Q: What does PBEsol give for LiNiH3 (space group Pm-3m)?
A: The bulk modulus B is 99 GPa.